First-principles data

a vacant O site near the interface of amorphous Al2O3 on bixbyite-phase In2O3(001) (at a depth of 2.5 Å inside the bixbyite In2O3, measured from interface 2, with 4 In nearest neighbours) was studied in TASK (remark: one site in one model; shallow levels aren't counted), where its stable charge state with the Fermi level at the valence band maximum of bixbyite In2O3 equals 2 e and its stable charge state with the Fermi level at the conduction band minimum of bixbyite In2O3 equals 0.00 e.